Formula & Symmetry & Functional & Shear modulus of elasticity [GPa] & Modulus of elasticity in tension [GPa] & observed \\
\hline
AgAuSb2Te2 & Cc & r2SCAN+rVV10 & 22 & 54 & - \\
Mg7AlTi16O32 & P-43m & r2SCAN & 72 & 191 & - \\
SrAlSiN3 & Cc & r2SCAN+rVV10 & 102 & 255 & - \\
ZrNbC2 & P-3m1 & r2SCAN & 197 & 474 & Zr0.5Nb0.5C (alloy, Fm-3m): Young's modulus = 451 GPa (before irradiation) \\
Li2Sn2Te3 & R-3m & r2SCAN+rVV10 & 22 & 56 & - \\
Cu7Ag & Pmmm & r2SCAN & 46 & 126 & - \\
Mg2Ti6Zn & I4/mmm & LDA & 37 & 98 & - \\
Ag3Au5S4 & R-3m & r2SCAN & 9 & 24 & - \\
MgGa2GeN4 & Cmc21 & r2SCAN & 101 & 255 & - \\
half-Heusler LiInSi & - & r2SCAN+rVV10 & 31 & 78 & - \\
TaRu3C & Pm-3m & r2SCAN+rVV10 & 163 & 419 & - \\
Al4SbAs3 & P-43m & r2SCAN+rVV10 & 41 & 102 & - \\
Mg3VO4 & Pm-3m & r2SCAN+U & 128 & 307 & - \\
Mg6Pd3Sn & P4/mmm & r2SCAN & 19 & 52 & - \\
PtI2 & R-3 & r2SCAN & 5 & 12 & - \\
CaBe2N2 & I4/mcm & r2SCAN & 70 & 176 & - \\